CaAl₂SnO₆ (space group P3̄m1, No. 164) by vdW-DF3-opt2 → hole effective mass (harmonic mean over directions) 0.907 mₑ
AgCuMgSiSe₄ (space group I4̄, No. 82) by optPBE-vdW → hole effective mass (harmonic mean over directions) 0.291 mₑ, optical transition energy (median) 4.295 eV
KGaC₂O₆ (space group R3̄, No. 148) by r2SCAN meta-GGA (remark: doubtful) → hole effective mass (harmonic mean over directions) 4.217 mₑ
Cu₂B₂S₃Se (space group Pc, No. 7) by DFT (PBEsol) → hole effective mass (harmonic mean over directions) 0.451 mₑ, E − E(C2 order, 50% unlike pairs) 3.223 meV/atom
GeO (space group Cmce, No. 64) by rev-vdW-DF2 → hole effective mass (harmonic mean over directions) 1.167 mₑ
Cs4MgCdPb2 (space group C2/m) by SOGGA (remark: doubtful: the gap is so narrow that the bands may be inverted) → hole effective mass (harmonic mean over directions) 0.476 mₑ
SrGeTe₂ (space group P4/mmm, No. 123) by optB88-vdW (remark: doubtful) → hole effective mass (harmonic mean over directions) 0.152 mₑ
Mg2WMoN4 (space group P-6m2) by AM05 → hole effective mass (harmonic mean over directions) 0.391 mₑ